When calcite-type CoCO3 is calculated with r2SCAN0, the theoretical energy band gap is 5.90 eV.
In the lab, As2S3 (P21/c) shows a band gap of 2.5 eV (monoclinic). We ran r2SCANh on orpiment (As2S3) (space group P2_1/c) (using the r2SCAN-rVV10 relaxed structure) and found that its theoretical energy band gap is 2.68 eV.